DFT results

## La2RhTe (R-3m, rhombohedral)
r2SCAN+rVV10 results
average QTAIM charge of La: 1.48 e
average QTAIM charge of Rh: -1.69 e
average QTAIM charge of Te: -1.26 e